With HSE06 hybrid DFT, we obtain for CuSc4AlTe8 (P-42m, No. 111) (remark: without LO-TO splitting) a highest-frequency Γ mode without LO–TO splitting of 312 cm⁻¹.
Calculations on L10 AuCu (-1% uniaxial strain along [100]) with r2SCAN meta-GGA (remark: without LO-TO splitting) yield a highest-frequency Γ mode without LO–TO splitting of 192 cm⁻¹.
Calculations on BaGeAs2O8 (C2/m, No. 12) (+1% biaxial strain in the (001) plane) with DFT (PBEsol) (remark: without LO-TO splitting) yield a highest-frequency Γ mode without LO–TO splitting of 892 cm⁻¹.
With r2SCAN meta-GGA, we obtain for Lu2Ni2Ga (Immm, No. 71) (remark: without LO-TO splitting) a highest-frequency Γ mode without LO–TO splitting of 226 cm⁻¹.
Calculations on RaS2 (C2/c, No. 15) (+1.6% biaxial strain in the (001) plane) with DFT (PBEsol) (remark: without LO-TO splitting) yield a highest-frequency Γ mode without LO–TO splitting of 459 cm⁻¹.
Calculations on In2Ge (C2/m, No. 12) with HSEsol (remark: without LO-TO splitting) yield a highest-frequency Γ mode without LO–TO splitting of 166 cm⁻¹.
With r2SCAN meta-GGA, we obtain for Ba2SrRuSe6 (R-3) (remark: doubtful; without LO-TO splitting) a highest-frequency Γ mode without LO–TO splitting of 217 cm⁻¹.
Calculations on Sr2BaAl (P4mm, No. 99) with DFT (PBEsol) (remark: without LO-TO splitting) yield a highest-frequency Γ mode without LO–TO splitting of 178 cm⁻¹.